Simulation summary

Crystal; Case; Theory; Effective CN of Al; Mean bond length around Al [Å]; Effective CN of Sc; Mean bond length around Sc [Å]; Effective CN of Zn; Mean bond length around Zn [Å]
Zn-Ti codoped zincblende Al₀.₇₅Sc₀.₂₅N with 8.33% and 8.33% of the cations replaced, respectively; no applied stress, one SQS realization with cell contents Al₂₈Sc₁₂Ti₄Zn₄N₄₈; r2SCAN+rVV10; 4.0; 1.907; 3.9; 2.065; 3.9; 2.035